Calculated properties

RPBE predicts that atomic Cl adsorbed on bare Co(0001) (coverage 1.19 per nm²) has a shortest bond from adsorbate Cl to surface Co of 2.38 Å.